{"compound": "gaseous BClBr2", "system": "name: dibromochloroborane", "method": "binary-encounter-Bethe (BEB) theory on Hartree-Fock orbitals with an ωB97M-V threshold", "remark": "not checked against measurements", "maximum total electron ionization cross section σ_max [Å²]": 12.0, "electron impact energy at maximum σ_ion [eV]": 66}
{"compound": "gaseous MgF", "system": "name: magnesium monofluoride", "method": "binary-encounter-Bethe (BEB) theory on Hartree-Fock orbitals with an ωB97M-V threshold", "remark": "not checked against measurements", "maximum total electron ionization cross section σ_max [Å²]": 3.82, "electron impact energy at maximum σ_ion [eV]": 64}
{"compound": "gaseous HfF3(NH3)", "system": "name: amminetrifluorohafnium", "method": "binary-encounter-Bethe (BEB) theory on Hartree-Fock orbitals with an ωB97M-V threshold", "remark": "not checked against measurements; Hartree-Fock's electronic state may differ from DFT's", "maximum total electron ionization cross section σ_max [Å²]": 9.37, "electron impact energy at maximum σ_ion [eV]": 100}
{"compound": "gaseous PbH", "system": "name: lead monohydride", "method": "binary-encounter-Bethe (BEB) theory on Hartree-Fock orbitals with an ωB97M-V threshold", "remark": "not checked against measurements; too low, as an outer core shell is left out", "maximum total electron ionization cross section σ_max [Å²]": 5.81, "electron impact energy at maximum σ_ion [eV]": 42}
{"compound": "gaseous SiCl2(NCO)", "system": "name: dichloro(isocyanato)silicon", "method": "binary-encounter-Bethe (BEB) theory on Hartree-Fock orbitals with an ωB97M-V threshold", "remark": "not checked against measurements", "maximum total electron ionization cross section σ_max [Å²]": 12.3, "electron impact energy at maximum σ_ion [eV]": 78}
{"compound": "gaseous Si(NHMe)", "system": "name: (methylamido)silicon", "method": "binary-encounter-Bethe (BEB) theory on Hartree-Fock orbitals with an ωB97M-V threshold", "remark": "not checked against measurements", "maximum total electron ionization cross section σ_max [Å²]": 9.17, "electron impact energy at maximum σ_ion [eV]": 62}
{"compound": "gaseous AlH2(OMe)", "system": "name: dihydrido(methoxo)aluminium", "method": "binary-encounter-Bethe (BEB) theory on Hartree-Fock orbitals with an ωB97M-V threshold", "remark": "not checked against measurements", "maximum total electron ionization cross section σ_max [Å²]": 7.94, "electron impact energy at maximum σ_ion [eV]": 73}
{"compound": "gaseous MoCl4(OiPr)", "system": "name: tetrachloro(isopropoxo)molybdenum", "method": "binary-encounter-Bethe (BEB) theory on Hartree-Fock orbitals with an ωB97M-V threshold", "remark": "not checked against measurements; its ionization threshold is unsure; Hartree-Fock's electronic state may differ from DFT's", "maximum total electron ionization cross section σ_max [Å²]": 24.4, "electron impact energy at maximum σ_ion [eV]": 76}